Computed values

With PBEsol+SOC, we obtain for Ni6FeSb (Cmmm, no. 65) a DOS near EF (about ±0.2 eV) of 0.967 states/eV per atom, a largest on-site spin moment of 2.847 μ_B and a maximum absolute local orbital moment of 0.068 μ_B. With DFT (LDA), we obtain for gamma-InSe (R3m) (+2.4% biaxial strain in the (0001) plane) a mean atomic volume of 29.0 Å3/atom. With MACE-MPA-0 (machine-learned potential), we obtain for In2GaNSb2 (P3m1) a lowest Γ-point phonon frequency excluding acoustic modes (imaginary reported as negative) of 20.25 cm^-1. With DFT-PBEsol, we obtain for Cs2NaRhF6 (Fm-3m, no. 225) a mean atomic volume of 16.4 Å3/atom.